| Crystal | Symmetry | Functional | Result |
|---|---|---|---|
| Sr5N2Se2 | C2/m | r²SCAN+rVV10 | n-type DOS effective mass 0.30 m0; effective density of states in the conduction band at 300 K 4e+18 cm⁻³; energy difference between the first and second conduction bands 1.34 eV; hole effective mass m$_h$* 1.9 m0; density of states effective mass of holes 1.9 m0; effective density of states in the valence band at 300 K 6.7e+19 cm⁻³ |
| triclinic C$_{14}$H$_{10}$O$_4$Sn | P$\bar{1}$ | r²SCAN+rVV10 shifted to the HSE06 gap | refractive index n (λ → ∞) 1.98; ε$_∞$ 3.93; index of refraction n for 589 nm light 2.14; optical anisotropy Δn in the long-wavelength limit 0.135; optical birefringence at 589 nm 0.171; Abbe's number 6.9 |
| monoclinic C$_4$H$_4$ClNOS | P2$_1$/c | r²SCAN+rVV10 | convex hull distance ΔE$_{hull}$ 354 meV/atom; cohesive energy 4.52 eV atom⁻¹; ρ$_{calc}$ 1.69 g/cm^3 |
| monoclinic CaFe$_3$N$_3$ | P2$_1$/m | HSE06 | calculated minimum direct band gap 1.19 eV |
| tetragonal PaPu$_4$O$_{10}$ | I4/m | r²SCAN+U | E$_f$ -3.76 eV atom⁻¹ |
| tetragonal SrIr$_2$Sn$_2$ | P4/nmm | r²SCAN | absorptive part of the interband relative permittivity at 0.5 eV 58; absorptive part of the interband relative permittivity at 0.75 eV 54; absorptive part of the interband relative permittivity at 1 eV 37; absorptive part of the interband relative permittivity at 1.25 eV 30; absorptive part of the interband relative permittivity at 1.5 eV 25; absorptive part of the interband relative permittivity at 2 eV 14 |
| tetragonal Pd$_7$AuSe$_2$ | I4/mmm | r²SCAN | ħω_p 4.11 eV; rms Fermi velocity ⟨v_F²⟩^(1/2) 3.75 ×10⁵ m/s; resistivity–mean free path product (ρλ) 13.1 ×10⁻¹⁶ Ω m²; minimum unscreened plasma frequency 3.69 eV; ħω_p (max) 4.84 eV; ρ$_{0λ}$ along the best axis 11.5 ×10⁻¹⁶ Ω m² |
| monoclinic Fe$_2$Ni$_5$Rh$_4$ | C2/m | r²SCAN | D(E$_F$) 0.83 per eV per atom |
| rhombohedral Cs$_3$AlF$_6$ | R$\bar{3}$ | r²SCAN | ρ$_{calc}$ 4.51 g/cm^3 |
| C11H9N3O2 | P21 | r²SCAN+rVV10 | average volume per atom 9.2 Å³ per atom |
| Sc4CNS2 | P2/m | r²SCAN | S 3p electron count per atom (filled states) 4.8; normalized first moment of the occupied S 3p projected density of states about E$_F$ -4.87 eV |
| triclinic SrAg(SO$_4$)$_2$ | P$\bar{1}$ | r²SCAN shifted to the HSE06 gap | refractive index n (λ → ∞) 1.90; ε$_∞$ 3.62; index of refraction n for 589 nm light 2.42; optical anisotropy Δn in the long-wavelength limit 0.337; optical birefringence at 589 nm 1.222; E$_{onset}$ (direct absorption, α = 1/μm) 2.15 eV |